SnSi$_2$ (space group I$\bar{4}$m2), (100) surface plane, H-terminated 4.1 Å slab / PET-OMAD-S (machine-learned potential) / surface energy γ relative to the bulk crystal and gas-phase H$_2$ 0.222 J/m^2
CoPd (space group Fd$\bar{3}$m), (001) surface plane, thickness t = 5.6 Å / GGA-PBE / calculated energy band gap 0.0 eV [experiment: bulk Pd0.5Co0.5 (alloy): band gap = 0 eV (metallic, no gap)]